Calculated properties

compound, space group, functional, result
L10 TiGa, -, r2SCAN, modulus of rigidity 81 GPa; Young's modulus 201 GPa
PbCd2S3, P-3m1, HSE06, calculated bandgap energy 1.3 eV
ScZrCo2Si2, P-62m, r2SCAN, D_calc 5.73 g/cc; formation energy with respect to competing phases 65 meV per atom; cohesive energy per atom 5.49 eV atom⁻¹; electronic density of states at the Fermi level N(E_F) 0.23 per eV per atom
KBeB3O6, C2221, r2SCAN, D_calc 2.28 g/cc; formation energy with respect to competing phases 89 meV per atom; cohesive energy per atom 6.23 eV atom⁻¹
LiAl3, I4/mmm, r2SCAN, net magnetic moment μ 0.0 μ_B/atom
K2ZnSiSe4, I-42m, r2SCAN+rVV10, cell volume per atom 25 Å³/atom
Ni9ZnGa8, P-31m, r2SCAN, bulk modulus K 174 GPa
LiMgB15C3N12, R-3, r2SCAN, D_calc 2.18 g/cc; cohesive energy per atom 6.57 eV atom⁻¹